C substituting for N (site 4 of 6) in GaSc2Al3N6 (Amm2) (1 in 12) was studied in DFT-PBEsol, where its substitution energy equals 4.1 eV.
Within HSE06@PBE, H2 Sr1 (311) (Fm-3m) (thickness t = 10.6 Å) is found to have a calculated smallest direct gap of 3.265 eV.
Within PBEsol+U, Mo-site vanadium in a sheet of Mo1 Se2 (x_V = 25%) is found to have an electron affinity of 5.3 eV.
Within LDA (VWN), L12 Pd3Fe (111) (thickness t = 6.7 Å) is found to have a magnetic moment of 1.0 μB per atom.
Within SevenNet-l3i5 (machine-learned potential), Ba2 Ca1 O9 Zr3 (Amm2) is found to have a formation energy of -3.2 eV per atom.
Within DFT-PBEsol, a neutral Ga vacancy (site 1 of 4) in Ga2AlN2P (P3m1) (36-atom cell, from the pure elements) is found to have a formation energy of -0.5 eV.
A neutral Au-site vacancy (V_Au) (next to 2 Al and 6 Ga) in ordered AuGa1.75Al0.25 (Amm2) (calculated in a cell of 24 atoms) was studied in DFT-PBEsol, where its mean outward shift of the defect site's first shell of neighbours equals -0.193 Å and its largest shift of a host atom equals 0.303 Å.
Measurements on bulk BAs (F-43m) find a smallest direct gap of 4.12 eV (298 K, ellipsometry). Within DFT (LDA), zinc-blende BAs (110) (thickness t = 10.2 Å) is found to have a calculated smallest direct gap of 1.571 eV.
Within DFT-PBEsol, the (11-20) surface of Al5N2P2As (R3m) (5.4 Å film) is found to have an ionization energy of 5.2 eV.
Measurements on ZnTe (F-43m) find a band gap of 2.25 eV (sphalerite, at Γ). Within PBE0@PBE, ZnTe (F-43m) is found to have a calculated widest gap near the Fermi level of 2.747 eV and a calculated gap between filled and empty levels of 2.747 eV.
Lu1 O6 Y3 (Cm) was studied in MACE-MPA-0 (machine-learned potential), where its shear modulus (Hill average) equals 42.51 GPa, its Young's modulus (Hill average) equals 116.4 GPa, its highest zone-centre vibration of the computed cell equals 575.9 cm⁻¹, its energy of mixing from Y2O3 and Lu2O3 in the P-3m1 structure equals 4.811 meV/atom, its Poisson's ratio (Hill average) equals 0.369 and its longitudinal speed of sound in a polycrystal equals 5.582 km/s.
CSi3 (P21/m) was studied in DFT (LDA), where its formation energy equals 0.7 eV per atom.